At the DFT-r2SCAN level, Bi2WTi4 [I4/mcm] (remark: metallic, and in good metals electrons carry most of the heat) shows a Debye sound velocity of 2.53 km s⁻¹, a maximum sound velocity over all directions of 4.14 km s⁻¹, a minimum sound velocity over all directions of 2.07 km s⁻¹, a characteristic acoustic impedance of the polycrystalline material of 35.3 MRayl and a minimum lattice thermal conductivity at 300 K (Cahill model) of 0.59 W m-1 K-1.

At the DFT-r2SCAN level, the (212) facet of In3Ru [P42/mnm] (remark: may be polar) shows an E_surf of 1.17 J m-2.

According to r²SCAN+rVV10, RuTb2LiO6 [P21/c] has a mass density of 7.74 g/cm³ and an energy above the convex hull of competing phases of -28 meV/atom.

At the r²SCAN+rVV10 level, FePt5 [Cmmm] shows a magnetization M of 0.87 Bohr magnetons per atom.